Crystal; System; Method; Strain-induced change in total energy [meV atom⁻¹]; Uniaxial normal stress (compression negative) [GPa]
cubic ZnS; -0.5% uniaxial strain along [111]; PBE+D3(BJ); 0.199; -0.586